DFT results

Formula  Case  Method  Remark  Solute binding energy relative to a substitutional site in bulk Mo, negative if bound [eV]
Mo Σ5 (001) twist GB (bcc) with Ta  solute swapped for a Mo atom 1.7 Å from the plane of the boundary, one per 0.99 nm² of boundary area  r2SCAN  this method missed its lab check  0.11